r2SCAN-D4//PBE0-D3(BJ) run on the gas-phase reaction BCl2(StBu) → BCl2 + StBu (remark: not checked against measurements) finished: bond-breaking enthalpy at 298 K = 407.1 kJ/mol